Relaxed structures from a DFT study of ZnEt2 adsorbed on hydroxylated monoclinic ZrO2(-111), with 2.3 terminal OH, 2.3 bridging OH and 2.3 H2O per nm²

They can include metastable forms and reference structures, such as a clean host or a free molecule. Learned potentials proposed many of the starting structures, and made any amorphous part.

A slab (C4H34O84ZnZr36), relaxed in r2SCAN+rVV10 with the first 54 atoms held:
159
Lattice="11.9703 0 0 -4.9808 11.1149 0 0 0 35" pbc="T T F"
H 5.86 0.413 5.001
H 0.212 4.119 5
H 6.529 7.819 5
H 2.756 1.686 5.136
H 9.077 5.382 5.142
H 3.428 9.094 5.138
O 3.111 2.58 5.241
H 2.304 3.185 5.204
O -2.541 6.278 5.242
H 8.622 6.88 5.203
O 3.781 9.988 5.242
H 2.974 10.592 5.203
O 6.649 0.411 5.551
O 0.999 4.117 5.552
O 7.317 7.815 5.551
H 7.423 2.475 5.791
H 1.771 6.178 5.792
H -3.879 9.885 5.791
O 7.936 3.178 6.227
O 2.284 6.881 6.227
O -3.366 10.587 6.227
O 10.723 0.509 6.805
O 5.073 4.215 6.805
O -0.578 7.92 6.805
O 4.259 0.51 6.94
O -1.391 4.214 6.941
O 4.928 7.92 6.941
Zr 3.949 6.026 7.35
Zr -1.702 9.731 7.35
Zr 9.599 2.321 7.351
Zr 3.822 2.596 7.441
Zr -1.828 6.301 7.441
Zr 4.492 10.006 7.441
O 8.315 0.715 7.514
O 2.665 4.42 7.515
O -2.986 8.125 7.513
Zr 6.312 0.16 7.612
O 1.773 2 7.566
Zr 0.662 3.865 7.612
O 8.094 5.705 7.568
Zr 6.982 7.569 7.612
O 2.442 9.41 7.565
Zr 0.514 0.441 7.912
Zr 6.833 4.146 7.912
Zr 1.183 7.851 7.912
O 5.869 2.146 8.228
O 0.219 5.851 8.228
O 6.539 9.556 8.228
O -0.573 2.288 8.497
O 5.747 5.994 8.497
O 0.096 9.698 8.497
O 8.567 3.174 8.825
O 2.917 6.88 8.825
O -2.733 10.584 8.825
O 3.777 2.911 9.495
O -1.865 6.626 9.49
O 4.454 10.326 9.483
O 6.677 0.207 9.869
O 1.036 3.921 9.882
O 7.346 7.614 9.887
O 0.222 0.341 10.048
O 6.536 4.046 10.053
O 0.888 7.739 10.053
Zr 5.521 2.046 10.393
Zr -0.136 5.748 10.392
Zr 6.193 9.456 10.397
O 4.24 0.46 10.611
O -1.411 4.156 10.573
O 4.914 7.866 10.614
Zr -0.255 2.357 10.658
Zr 6.053 6.066 10.702
Zr 0.411 9.759 10.654
Zr 8.589 3.572 10.837
Zr 2.951 7.273 10.846
Zr -2.712 10.976 10.841
O 9.758 1.739 10.889
O 4.083 5.446 10.872
O -1.552 9.137 10.884
Zr 8.476 0.153 11.057
Zr 2.822 3.853 11.087
Zr -2.837 7.556 11.077
O 1.788 1.87 11.438
O 8.096 5.579 11.428
O 2.466 9.282 11.412
O 7.316 2.006 11.599
O 1.663 5.714 11.642
O -3.987 9.418 11.606
O 4.564 2.981 11.99
O -1.135 6.576 11.998
O 5.207 10.344 11.977
O -0.182 2.882 12.674
O 6.075 6.461 12.743
O 0.455 10.211 12.658
O 8.938 3.64 12.974
O 3.325 7.359 13.02
O -2.363 11.055 12.991
O 8.132 0.063 13.21
O 2.473 3.772 13.249
O -3.179 7.486 13.236
Zr 2.183 9.191 13.532
Zr 1.517 1.772 13.576
Zr 7.838 5.472 13.565
O 0.846 7.655 13.607
O 0.197 0.236 13.675
Zr 7.688 2.039 13.831
Zr 2.026 5.808 13.802
Zr -3.618 9.488 13.847
O 6.592 3.872 13.922
O 5.686 1.46 13.961
Zr 4.547 3.293 14.027
Zr -1.124 7.048 14.015
Zr 5.191 10.746 14.012
O 6.374 8.916 14.119
Zr -1.254 3.615 14.166
Zr -0.596 11.006 14.152
O 0.142 5.223 14.283
Zr 5.061 7.334 14.333
O 9.732 1.737 14.502
O -1.558 9.08 14.488
O 4.059 5.332 14.556
O 3.273 1.71 14.698
O -2.349 5.395 14.657
O 3.916 9.164 14.688
O 6.837 6.373 15.215
O 0.34 2.58 15.287
O 1.068 10.085 15.262
H 1.601 10.789 15.679
O 2.096 6.741 15.792
O -3.67 10.1 15.84
O 7.379 1.639 15.896
H 0.856 3.084 15.928
H 2.338 7.663 15.945
H 6.745 5.891 16.041
H 11.123 0.845 16.161
H 6.15 2.569 16.246
O 5.354 3.197 16.218
H 0.529 6.96 16.185
O -0.419 7.293 16.191
H -0.33 8.256 16.249
H 6.873 10.585 16.199
O 5.947 11.008 16.16
H 8.179 1.644 16.43
H 5.548 8.086 16.478
H -3.075 9.682 16.466
Zn 3.756 5.737 16.636
H 4.736 2.954 16.916
H 2.825 3.352 16.885
C 4.885 7.414 17.05
H 0.814 4.858 17.224
H 3.332 8.941 17.206
C 2.881 4.216 17.568
H 5.609 6.941 17.728
C 3.953 8.326 17.864
C 1.459 4.537 18.049
H 3.475 3.871 18.424
H 0.971 3.684 18.536
H 3.284 7.756 18.515
H 4.511 9.023 18.495
H 1.453 5.361 18.765

A slab (C4H34O84ZnZr36), relaxed in r2SCAN+rVV10 with the first 54 atoms held:
159
Lattice="11.9703 0 0 -4.9808 11.1149 0 0 0 35" pbc="T T F"
H 5.86 0.413 5.001
H 0.212 4.119 5
H 6.529 7.819 5
H 2.756 1.686 5.136
H 9.077 5.382 5.142
H 3.428 9.094 5.138
O 3.111 2.58 5.241
H 2.304 3.185 5.204
O -2.541 6.278 5.242
H 8.622 6.88 5.203
O 3.781 9.988 5.242
H 2.974 10.592 5.203
O 6.649 0.411 5.551
O 0.999 4.117 5.552
O 7.317 7.815 5.551
H 7.423 2.475 5.791
H 1.771 6.178 5.792
H -3.879 9.885 5.791
O 7.936 3.178 6.227
O 2.284 6.881 6.227
O -3.366 10.587 6.227
O 10.723 0.509 6.805
O 5.073 4.215 6.805
O -0.578 7.92 6.805
O 4.259 0.51 6.94
O -1.391 4.214 6.941
O 4.928 7.92 6.941
Zr 3.949 6.026 7.35
Zr -1.702 9.731 7.35
Zr 9.599 2.321 7.351
Zr 3.822 2.596 7.441
Zr -1.828 6.301 7.441
Zr 4.492 10.006 7.441
O 8.315 0.715 7.514
O 2.665 4.42 7.515
O -2.986 8.125 7.513
Zr 6.312 0.16 7.612
O 1.773 2 7.566
Zr 0.662 3.865 7.612
O 8.094 5.705 7.568
Zr 6.982 7.569 7.612
O 2.442 9.41 7.565
Zr 0.514 0.441 7.912
Zr 6.833 4.146 7.912
Zr 1.183 7.851 7.912
O 5.869 2.146 8.228
O 0.219 5.851 8.228
O 6.539 9.556 8.228
O -0.573 2.288 8.497
O 5.747 5.994 8.497
O 0.096 9.698 8.497
O 8.567 3.174 8.825
O 2.917 6.88 8.825
O -2.733 10.584 8.825
O 3.783 2.924 9.492
O -1.868 6.625 9.488
O 4.448 10.321 9.49
O 6.68 0.208 9.874
O 1.033 3.908 9.881
O 7.349 7.617 9.877
O 0.22 0.339 10.049
O 0.889 7.748 10.048
O 6.538 4.042 10.053
Zr 5.518 2.045 10.398
Zr -0.128 5.751 10.396
Zr 6.191 9.453 10.389
O 4.238 0.453 10.584
O -1.406 4.163 10.605
O 4.914 7.866 10.614
Zr -0.259 2.357 10.666
Zr 6.066 6.059 10.679
Zr 0.409 9.764 10.65
Zr 8.589 3.57 10.84
Zr 2.945 7.267 10.845
Zr -2.711 10.98 10.842
O 9.745 1.738 10.868
O 4.105 5.435 10.897
O -1.551 9.15 10.888
Zr 8.467 0.158 11.072
Zr 2.821 3.849 11.082
Zr -2.83 7.56 11.074
O 1.78 1.871 11.44
O 8.113 5.579 11.43
O 2.453 9.28 11.425
O 7.316 2.004 11.611
O 1.673 5.712 11.605
O -3.99 9.419 11.611
O 4.518 2.884 12.003
O -1.107 6.651 11.981
O 5.222 10.371 11.982
O -0.225 2.787 12.694
O 6.112 6.518 12.697
O 0.473 10.262 12.672
O 8.97 3.641 12.983
O 3.311 7.376 13.014
O -2.361 11.06 12.99
O 8.124 0.073 13.237
O -3.176 7.477 13.238
O 2.469 3.772 13.25
Zr 2.173 9.19 13.55
Zr 1.523 1.784 13.579
O 6.52 3.918 13.619
Zr 7.844 5.462 13.573
O 0.897 7.63 13.723
O 0.244 0.22 13.833
Zr 7.708 2.089 13.845
Zr -3.604 9.467 13.841
Zr 2.047 5.772 13.852
Zr 4.55 3.34 14.034
Zr -1.12 7.036 14.017
Zr 5.217 10.76 13.996
O 0.062 5.199 14.075
O 6.364 8.901 14.067
O 5.772 1.493 14.236
Zr -1.259 3.613 14.194
Zr 5.075 7.312 14.211
Zr -0.584 11.026 14.17
O 9.763 1.649 14.515
O 4.099 5.389 14.476
O -1.571 9.127 14.492
O 3.284 1.707 14.685
O -2.359 5.434 14.674
O 3.907 9.16 14.732
O 6.734 6.305 15.246
O 0.404 2.69 15.288
O 0.984 9.959 15.272
O 7.771 2.963 15.757
H 0.934 3.326 15.787
O 1.835 5.913 15.921
H 7.232 6.804 15.905
O -3.861 9.52 15.935
H 1.513 10.455 15.913
H 6.31 3.306 16.15
H -0.039 8.191 16.142
O 5.335 3.605 16.166
H 5.396 4.568 16.248
H 0.502 6.722 16.235
O -0.347 7.269 16.165
H 6.859 10.163 16.227
O 5.901 10.608 16.229
H 8.338 2.56 16.42
H 7.706 0.443 16.517
H 10.989 0.397 16.549
H 2.618 5.952 16.477
H -3.098 9.545 16.517
H 4.684 6.765 16.599
Zn 3.995 9.345 16.91
C 4.645 7.532 17.394
C 2.986 10.972 17.413
H 6.78 8.005 17.57
H 9.605 1.223 17.932
H 2.029 10.69 17.873
H 3.862 7.134 18.055
C 5.983 7.524 18.144
C 8.69 0.811 18.372
H 6.323 6.517 18.412
H 8.069 1.666 18.666
H 5.901 8.092 19.074
H 8.994 0.308 19.293

A slab (C4H34O84ZnZr36), relaxed in r2SCAN+rVV10 with the first 54 atoms held:
159
Lattice="11.9703 0 0 -4.9808 11.1149 0 0 0 35" pbc="T T F"
H 5.86 0.413 5.001
H 0.212 4.119 5
H 6.529 7.819 5
H 2.756 1.686 5.136
H 9.077 5.382 5.142
H 3.428 9.094 5.138
O 3.111 2.58 5.241
H 2.304 3.185 5.204
O -2.541 6.278 5.242
H 8.622 6.88 5.203
O 3.781 9.988 5.242
H 2.974 10.592 5.203
O 6.649 0.411 5.551
O 0.999 4.117 5.552
O 7.317 7.815 5.551
H 7.423 2.475 5.791
H 1.771 6.178 5.792
H -3.879 9.885 5.791
O 7.936 3.178 6.227
O 2.284 6.881 6.227
O -3.366 10.587 6.227
O 10.723 0.509 6.805
O 5.073 4.215 6.805
O -0.578 7.92 6.805
O 4.259 0.51 6.94
O -1.391 4.214 6.941
O 4.928 7.92 6.941
Zr 3.949 6.026 7.35
Zr -1.702 9.731 7.35
Zr 9.599 2.321 7.351
Zr 3.822 2.596 7.441
Zr -1.828 6.301 7.441
Zr 4.492 10.006 7.441
O 8.315 0.715 7.514
O 2.665 4.42 7.515
O -2.986 8.125 7.513
Zr 6.312 0.16 7.612
O 1.773 2 7.566
Zr 0.662 3.865 7.612
O 8.094 5.705 7.568
Zr 6.982 7.569 7.612
O 2.442 9.41 7.565
Zr 0.514 0.441 7.912
Zr 6.833 4.146 7.912
Zr 1.183 7.851 7.912
O 5.869 2.146 8.228
O 0.219 5.851 8.228
O 6.539 9.556 8.228
O -0.573 2.288 8.497
O 5.747 5.994 8.497
O 0.096 9.698 8.497
O 8.567 3.174 8.825
O 2.917 6.88 8.825
O -2.733 10.584 8.825
O 3.784 2.927 9.491
O -1.866 6.629 9.488
O 4.45 10.325 9.488
O 6.68 0.207 9.873
O 1.033 3.91 9.88
O 7.351 7.618 9.877
O 0.22 0.339 10.05
O 0.889 7.748 10.048
O 6.537 4.043 10.053
Zr 5.518 2.045 10.397
Zr -0.128 5.751 10.396
Zr 6.192 9.451 10.389
O 4.237 0.453 10.579
O -1.408 4.162 10.593
O 4.913 7.863 10.602
Zr -0.259 2.358 10.666
Zr 6.065 6.06 10.679
Zr 0.408 9.765 10.653
Zr 8.59 3.571 10.839
Zr 2.945 7.269 10.845
Zr -2.711 10.982 10.841
O 9.749 1.735 10.88
O 4.106 5.436 10.904
O -1.55 9.15 10.894
Zr 8.466 0.155 11.07
Zr 2.82 3.851 11.083
Zr -2.831 7.56 11.076
O 1.781 1.875 11.437
O 8.111 5.581 11.427
O 2.451 9.281 11.425
O 7.317 2.004 11.608
O 1.673 5.714 11.607
O -3.989 9.42 11.611
O 4.517 2.882 12
O -1.113 6.638 11.984
O 5.208 10.342 11.982
O -0.213 2.819 12.689
O 6.119 6.538 12.7
O 0.476 10.273 12.673
O 8.974 3.648 12.98
O 3.32 7.384 13.015
O -2.355 11.068 12.99
O 8.126 0.076 13.237
O -3.178 7.482 13.242
O 2.472 3.778 13.252
Zr 2.176 9.194 13.55
Zr 1.525 1.787 13.576
O 6.523 3.918 13.606
Zr 7.85 5.464 13.568
O 0.224 0.231 13.75
O 0.897 7.635 13.698
Zr 7.708 2.093 13.84
Zr -3.598 9.483 13.838
Zr 2.053 5.781 13.854
Zr 4.552 3.342 14.029
Zr -1.115 7.041 14.016
Zr 5.219 10.767 13.99
O 0.076 5.204 14.11
O 6.383 8.909 14.126
O 5.774 1.495 14.237
Zr -1.255 3.62 14.191
Zr 5.081 7.317 14.217
Zr -0.584 11.03 14.174
O 9.762 1.657 14.506
O 4.104 5.393 14.474
O -1.563 9.115 14.474
O 3.287 1.715 14.68
O -2.358 5.436 14.675
O 3.91 9.165 14.735
O 6.729 6.273 15.241
O 0.391 2.662 15.288
O 0.983 9.958 15.273
O 7.77 2.964 15.756
H 0.928 3.267 15.816
O 1.879 6.024 15.916
O -3.752 9.865 15.9
H 1.512 10.448 15.919
H 7.205 6.683 15.971
H 6.31 3.304 16.147
H -0.049 8.227 16.129
O 5.337 3.611 16.16
H 5.409 4.575 16.22
H 0.523 6.775 16.235
O -0.34 7.3 16.162
H 6.897 10.347 16.22
O 5.908 10.705 16.217
H 8.338 2.559 16.417
H 7.722 0.447 16.548
H 10.935 0.516 16.488
H 2.659 6.033 16.476
H -3.047 9.672 16.52
H 4.753 6.776 16.627
Zn 4.015 9.348 16.903
C 4.758 7.573 17.393
H 6.882 8.121 17.373
C 2.978 10.945 17.431
H 2.009 10.642 17.852
C 6.152 7.638 18.03
H 9.595 1.145 18.074
H 4.046 7.178 18.131
H 6.545 6.655 18.315
C 8.647 0.747 18.451
H 8.028 1.608 18.731
H 6.13 8.245 18.938
H 8.887 0.213 19.372

A slab (C4H34O84ZnZr36), relaxed in r2SCAN+rVV10 with the first 54 atoms held:
159
Lattice="11.9703 0 0 -4.9808 11.1149 0 0 0 35" pbc="T T F"
H 5.86 0.413 5.001
H 0.212 4.119 5
H 6.529 7.819 5
H 2.756 1.686 5.136
H 9.077 5.382 5.142
H 3.428 9.094 5.138
O 3.111 2.58 5.241
H 2.304 3.185 5.204
O -2.541 6.278 5.242
H 8.622 6.88 5.203
O 3.781 9.988 5.242
H 2.974 10.592 5.203
O 6.649 0.411 5.551
O 0.999 4.117 5.552
O 7.317 7.815 5.551
H 7.423 2.475 5.791
H 1.771 6.178 5.792
H -3.879 9.885 5.791
O 7.936 3.178 6.227
O 2.284 6.881 6.227
O -3.366 10.587 6.227
O 10.723 0.509 6.805
O 5.073 4.215 6.805
O -0.578 7.92 6.805
O 4.259 0.51 6.94
O -1.391 4.214 6.941
O 4.928 7.92 6.941
Zr 3.949 6.026 7.35
Zr -1.702 9.731 7.35
Zr 9.599 2.321 7.351
Zr 3.822 2.596 7.441
Zr -1.828 6.301 7.441
Zr 4.492 10.006 7.441
O 8.315 0.715 7.514
O 2.665 4.42 7.515
O -2.986 8.125 7.513
Zr 6.312 0.16 7.612
O 1.773 2 7.566
Zr 0.662 3.865 7.612
O 8.094 5.705 7.568
Zr 6.982 7.569 7.612
O 2.442 9.41 7.565
Zr 0.514 0.441 7.912
Zr 6.833 4.146 7.912
Zr 1.183 7.851 7.912
O 5.869 2.146 8.228
O 0.219 5.851 8.228
O 6.539 9.556 8.228
O -0.573 2.288 8.497
O 5.747 5.994 8.497
O 0.096 9.698 8.497
O 8.567 3.174 8.825
O 2.917 6.88 8.825
O -2.733 10.584 8.825
O 3.772 2.903 9.495
O -1.87 6.61 9.492
O 4.441 10.302 9.484
O 6.675 0.199 9.874
O 1.03 3.914 9.881
O 7.341 7.605 9.885
O 0.22 0.339 10.045
O 6.537 4.046 10.052
O 0.892 7.738 10.052
Zr 5.516 2.045 10.398
Zr -0.131 5.748 10.396
Zr 6.189 9.451 10.394
O 4.246 0.457 10.636
O -1.406 4.163 10.617
Zr -0.259 2.354 10.653
Zr 6.056 6.058 10.705
O 4.918 7.864 10.665
Zr 0.415 9.752 10.654
Zr 8.586 3.569 10.838
O 4.079 5.439 10.849
Zr -2.711 10.965 10.837
O 9.744 1.742 10.855
Zr 2.948 7.259 10.855
O -1.556 9.137 10.853
Zr 8.472 0.156 11.058
Zr 2.822 3.853 11.084
Zr -2.833 7.555 11.073
O 1.786 1.864 11.434
O 8.104 5.575 11.439
O 2.468 9.261 11.44
O 7.311 2.011 11.597
O 1.658 5.706 11.64
O -3.989 9.406 11.596
O 4.561 2.989 11.991
O -1.094 6.645 11.999
O 5.231 10.405 11.962
O -0.215 2.796 12.683
O 6.044 6.372 12.749
O 0.433 10.141 12.668
O 8.928 3.625 12.988
O -2.38 11.022 12.978
O 3.301 7.306 13.058
O 8.116 0.065 13.196
O -3.176 7.468 13.227
O 2.472 3.766 13.255
Zr 1.508 1.748 13.556
Zr 7.816 5.46 13.577
Zr 2.173 9.176 13.569
O 0.234 0.196 13.8
Zr 7.677 2.03 13.844
Zr 2.027 5.757 13.848
O 0.896 7.611 13.806
Zr -3.628 9.447 13.847
O 5.672 1.455 13.942
Zr 4.54 3.276 14.043
O 6.579 3.867 13.95
Zr -1.134 7.025 14.029
O 6.337 8.898 13.985
Zr 5.179 10.745 13.994
O 0.076 5.182 14.15
Zr -0.603 10.995 14.143
Zr -1.274 3.593 14.163
Zr 5.07 7.343 14.321
O 9.726 1.707 14.51
O -1.581 9.1 14.519
O 4.067 5.309 14.635
O 3.921 9.183 14.649
O 3.239 1.671 14.674
O -2.366 5.401 14.678
O 6.846 6.415 15.225
O 0.342 2.575 15.286
O 1.053 10.117 15.26
H 1.579 10.819 15.689
H 7.334 7.011 15.808
O 7.377 1.629 15.896
O -3.928 9.385 15.921
H 0.896 2.994 15.954
O 1.875 6.1 16.003
H 11.27 0.697 16.161
O 5.181 2.949 16.213
H 0.505 6.935 16.224
O -0.421 7.322 16.21
H -0.283 8.282 16.212
H 6.753 10.316 16.247
O 5.937 10.907 16.178
H 6.08 2.499 16.273
H 5.44 8.357 16.309
H 8.18 1.607 16.425
H 1.522 5.341 16.482
H -3.143 9.385 16.476
Zn 3.887 5.892 16.667
H 5.098 3.656 16.871
C 4.861 7.669 16.944
H 2.737 2.878 17.059
H 4.046 8.322 17.278
H 1.514 3.968 17.759
H 6.571 6.625 17.843
C 2.505 3.516 17.918
C 5.788 7.335 18.124
C 3.579 4.587 18.15
H 6.282 8.231 18.514
H 4.475 4.109 18.565
H 2.368 2.849 18.777
H 5.237 6.88 18.949
H 3.251 5.245 18.966

A slab (C4H34O84ZnZr36), relaxed in r2SCAN+rVV10 with the first 54 atoms held:
159
Lattice="11.9703 0 0 -4.9808 11.1149 0 0 0 35" pbc="T T F"
H 5.86 0.413 5.001
H 0.212 4.119 5
H 6.529 7.819 5
H 2.756 1.686 5.136
H 9.077 5.382 5.142
H 3.428 9.094 5.138
O 3.111 2.58 5.241
H 2.304 3.185 5.204
O -2.541 6.278 5.242
H 8.622 6.88 5.203
O 3.781 9.988 5.242
H 2.974 10.592 5.203
O 6.649 0.411 5.551
O 0.999 4.117 5.552
O 7.317 7.815 5.551
H 7.423 2.475 5.791
H 1.771 6.178 5.792
H -3.879 9.885 5.791
O 7.936 3.178 6.227
O 2.284 6.881 6.227
O -3.366 10.587 6.227
O 10.723 0.509 6.805
O 5.073 4.215 6.805
O -0.578 7.92 6.805
O 4.259 0.51 6.94
O -1.391 4.214 6.941
O 4.928 7.92 6.941
Zr 3.949 6.026 7.35
Zr -1.702 9.731 7.35
Zr 9.599 2.321 7.351
Zr 3.822 2.596 7.441
Zr -1.828 6.301 7.441
Zr 4.492 10.006 7.441
O 8.315 0.715 7.514
O 2.665 4.42 7.515
O -2.986 8.125 7.513
Zr 6.312 0.16 7.612
O 1.773 2 7.566
Zr 0.662 3.865 7.612
O 8.094 5.705 7.568
Zr 6.982 7.569 7.612
O 2.442 9.41 7.565
Zr 0.514 0.441 7.912
Zr 6.833 4.146 7.912
Zr 1.183 7.851 7.912
O 5.869 2.146 8.228
O 0.219 5.851 8.228
O 6.539 9.556 8.228
O -0.573 2.288 8.497
O 5.747 5.994 8.497
O 0.096 9.698 8.497
O 8.567 3.174 8.825
O 2.917 6.88 8.825
O -2.733 10.584 8.825
O 3.767 2.891 9.492
O -1.878 6.595 9.495
O 4.441 10.295 9.492
O 6.671 0.195 9.876
O 1.023 3.903 9.881
O 7.343 7.609 9.882
O 0.222 0.332 10.047
O 6.538 4.042 10.047
O 0.89 7.742 10.047
Zr 5.514 2.044 10.398
Zr -0.132 5.747 10.402
Zr 6.189 9.449 10.396
O 4.248 0.455 10.662
Zr -0.256 2.343 10.662
O -1.398 4.161 10.666
Zr 6.06 6.051 10.678
O 4.919 7.867 10.665
Zr 0.411 9.751 10.657
O 9.736 1.734 10.828
Zr 8.588 3.556 10.842
O 4.084 5.44 10.84
Zr 2.942 7.259 10.848
O -1.569 9.143 10.834
Zr -2.713 10.965 10.845
Zr 8.467 0.154 11.065
Zr 2.819 3.852 11.078
Zr -2.829 7.556 11.077
O 8.109 5.563 11.443
O 2.456 9.265 11.444
O 1.785 1.854 11.452
O 7.309 2.002 11.596
O 1.664 5.706 11.616
O -3.994 9.406 11.62
O 4.563 3.004 11.977
O -1.076 6.711 11.985
O 5.249 10.422 11.979
O -0.261 2.671 12.697
O 6.061 6.393 12.712
O 0.406 10.088 12.69
O 8.919 3.593 12.999
O 3.273 7.322 13.027
O -2.397 11.01 13.004
O 8.11 0.056 13.205
O 2.456 3.736 13.234
O -3.179 7.446 13.235
Zr 1.499 1.745 13.597
Zr 7.822 5.441 13.579
Zr 2.164 9.167 13.579
O 5.655 1.454 13.924
Zr 7.665 2.016 13.855
O 6.566 3.874 13.918
O 0.016 5.166 13.947
Zr 2.027 5.722 13.868
Zr -3.63 9.42 13.862
O 0.253 0.175 13.982
Zr 4.511 3.294 14.024
Zr -1.132 6.996 14.032
O 0.922 7.593 13.952
O 6.33 8.862 13.969
Zr 5.192 10.723 14.005
Zr -1.269 3.572 14.17
Zr 5.043 7.28 14.221
Zr -0.608 10.985 14.162
O 4.072 5.351 14.529
O 9.714 1.661 14.568
O -1.595 9.082 14.566
O 3.26 1.678 14.695
O -2.38 5.382 14.686
O 3.922 9.167 14.666
O 6.781 6.376 15.25
O 0.412 2.74 15.271
O 1.078 10.15 15.274
H 0.924 3.454 15.692
H 7.297 7.053 15.718
H 1.58 10.882 15.681
O 7.281 1.728 15.901
O 1.681 5.434 15.926
O -3.998 9.145 15.943
O 5.216 3.289 16.226
O -0.43 6.988 16.248
H 6.748 9.968 16.247
H 6.012 2.666 16.253
H 5.595 4.175 16.326
H 0.373 6.381 16.281
O 5.872 10.529 16.28
H 3.578 7.481 16.381
H -0.071 7.88 16.357
H 11.115 0.306 16.547
H 8.041 1.729 16.492
H 2.467 5.42 16.482
H -3.221 9.187 16.509
H 5.352 7.74 16.561
C 4.388 7.693 17.093
H 9.689 1.598 17.41
Zn 4.098 9.563 17.595
H 4.589 5.596 17.714
H 7.531 0.372 18.136
C 4.452 6.593 18.147
C 9.486 1.267 18.437
C 8.521 0.078 18.502
H 3.534 6.562 18.739
H 5.275 6.753 18.846
H 10.459 1.022 18.873
H 9.11 2.142 18.978
H 3.382 10.924 19.552

A slab (H24O84Zr36), relaxed in r2SCAN+rVV10 with the first 54 atoms held:
144
Lattice="11.9703 0 0 -4.9808 11.1149 0 0 0 28" pbc="T T F"
H 5.86 0.413 5.001
H 0.212 4.119 5
H 6.529 7.819 5
H 2.756 1.686 5.136
H 9.077 5.382 5.142
H 3.428 9.094 5.138
O 3.111 2.58 5.241
H 2.304 3.185 5.204
O -2.541 6.278 5.242
H 8.622 6.88 5.203
O 3.781 9.988 5.242
H 2.974 10.592 5.203
O 6.649 0.411 5.551
O 0.999 4.117 5.552
O 7.317 7.815 5.551
H 7.423 2.475 5.791
H 1.771 6.178 5.792
H -3.879 9.885 5.791
O 7.936 3.178 6.227
O 2.284 6.881 6.227
O -3.366 10.587 6.227
O 10.723 0.509 6.805
O 5.073 4.215 6.805
O -0.578 7.92 6.805
O 4.259 0.51 6.94
O -1.391 4.214 6.941
O 4.928 7.92 6.941
Zr 3.949 6.026 7.35
Zr -1.702 9.731 7.35
Zr 9.599 2.321 7.351
Zr 3.822 2.596 7.441
Zr -1.828 6.301 7.441
Zr 4.492 10.006 7.441
O 8.315 0.715 7.514
O 2.665 4.42 7.515
O -2.986 8.125 7.513
Zr 6.312 0.16 7.612
O 1.773 2 7.566
Zr 0.662 3.865 7.612
O 8.094 5.705 7.568
Zr 6.982 7.569 7.612
O 2.442 9.41 7.565
Zr 0.514 0.441 7.912
Zr 6.833 4.146 7.912
Zr 1.183 7.851 7.912
O 5.869 2.146 8.228
O 0.219 5.851 8.228
O 6.539 9.556 8.228
O -0.573 2.288 8.497
O 5.747 5.994 8.497
O 0.096 9.698 8.497
O 8.567 3.174 8.825
O 2.917 6.88 8.825
O -2.733 10.584 8.825
O 3.774 2.9 9.494
O -1.878 6.609 9.495
O 4.448 10.317 9.492
O 6.677 0.199 9.881
O 1.025 3.907 9.877
O 7.349 7.612 9.878
O 6.542 4.042 10.047
O 0.889 7.745 10.048
O 0.221 0.334 10.051
Zr 5.517 2.043 10.4
Zr -0.135 5.75 10.399
Zr 6.189 9.45 10.401
O -1.406 4.163 10.639
O 4.914 7.864 10.621
O 4.248 0.46 10.654
Zr -0.253 2.346 10.661
Zr 6.064 6.056 10.655
Zr 0.412 9.756 10.663
Zr 8.59 3.56 10.842
Zr 2.939 7.264 10.845
O -1.564 9.148 10.848
Zr -2.714 10.969 10.846
O 9.745 1.73 10.869
O 4.092 5.444 10.855
Zr 8.474 0.14 11.078
Zr 2.819 3.858 11.078
Zr -2.832 7.564 11.088
O 1.794 1.864 11.444
O 8.104 5.567 11.447
O 2.455 9.269 11.446
O 7.311 2.001 11.611
O 1.66 5.706 11.613
O -3.988 9.409 11.616
O 4.575 3.01 11.986
O -1.09 6.697 11.99
O 5.212 10.342 11.996
O -0.228 2.757 12.675
O 6.101 6.476 12.681
O 0.425 10.112 12.692
O 8.897 3.627 12.994
O 3.28 7.324 13.001
O -2.37 11.037 13.005
O 8.122 0.048 13.237
O 2.473 3.752 13.235
O -3.196 7.461 13.26
Zr 1.502 1.76 13.587
Zr 7.83 5.472 13.588
Zr 2.179 9.166 13.589
O 0.2 0.219 13.746
Zr 7.669 2.027 13.849
O 5.664 1.459 13.927
Zr 2.031 5.735 13.867
O 0.932 7.599 13.934
Zr -3.609 9.474 13.876
Zr 4.526 3.311 14.025
O 6.57 3.89 13.99
O 0.029 5.177 13.981
Zr -1.128 7.008 14.035
Zr 5.194 10.727 14.039
Zr -1.273 3.596 14.148
O 6.392 8.891 14.122
Zr 5.06 7.3 14.17
Zr -0.601 10.989 14.166
O 9.707 1.703 14.536
O 4.073 5.392 14.543
O -1.548 9.048 14.512
O 3.268 1.712 14.707
O -2.386 5.389 14.689
O 3.938 9.108 14.693
O 0.378 2.707 15.272
O 6.662 6.345 15.276
O 1.074 10.143 15.279
H 0.893 3.409 15.71
H 1.597 10.857 15.69
H 6.356 5.592 15.797
O 7.311 1.703 15.919
O 1.699 5.449 15.932
O -3.654 10.085 15.868
H 11.076 0.789 16.25
O -0.413 7.006 16.245
H 6.875 10.55 16.224
O 5.938 10.95 16.196
H 6.051 2.575 16.254
O 5.195 3.132 16.261
H 0.39 6.399 16.277
H -0.052 7.898 16.348
H 8.094 1.726 16.477
H 2.499 5.479 16.465
H -3.072 9.633 16.483
H 4.546 2.616 16.751

The free adsorbate (C4H10Zn), relaxed in r2SCAN+rVV10:
15
C4H10Zn
Zn 0.603 -0.393 -0.259
C -1.882 -1.814 0.312
C -0.432 -2.018 -0.147
H -2.432 -2.759 0.36
H -1.934 -1.364 1.306
H -2.433 -1.157 -0.363
H -0.416 -2.505 -1.128
H 0.081 -2.709 0.532
C 0.846 2.489 0.133
C 1.608 1.252 -0.359
H 0.544 2.391 1.178
H 1.451 3.398 0.059
H -0.063 2.663 -0.446
H 1.928 1.399 -1.396
H 2.531 1.128 0.218
